Computed values

When the O_N–Ti_Al complex in wurtzite AlN (charge state 0, S = 1, approximately Cs symmetry) is calculated with PBEsol on HSE06 geometries, the sum of Al atomic spin populations is 0.22 electrons, the sum of N atomic spin populations is 0.20 electrons, the sum of O atomic spin populations is 0.09 electrons and the sum of Ti atomic spin populations is 1.49 electrons.